[r2SCAN] ScAl7V24O72 (P-1): energy of formation = -2.66 eV/atom
[HSE06] AlVO4 (P-1): calculated band gap = 4.84 eV
[r2SCAN] monoclinic Co1 Ru3 Sn1 (Cm): bulk modulus = 204 GPa
[HSE06] Zr8SnGe7O32 (I-4): volume = 10.5 Å³/atom